Crystal, Case, Functional, Remark, Segregation energy from the same defect in bulk NiAl (negative if bound) [eV]
diffusion of the substitutional Ti–V_Ni complex along the [1-10]-axis Σ3 (112) symmetric tilt grain boundary of NiAl (CsCl type), -, GGA-PBEsol, not checked against measurements; may depend on the cell's width, -0.68
diffusion of the pair of substitutional S and a vacancy on Ni sites along the coincidence interface of NiAl(110) with Ru(0001), "matched at 8:15 surface cells, rotated by 30°, Ru strained by -0.2% and -2.2%", RPBE, the same calculation in r2SCAN missed its lab check; an idealized interface, -2.09